Calculated properties

Q: What does r²SCAN+U give for BaNpTiO₆ (P-31c)?
A: The formation energy from the elements is -3.2 eV/atom.

Task: estimate the DFT-r2SCAN result for TaV₃Mo₆ (P-1).
Answer: formation energy from the elements -0.1 eV/atom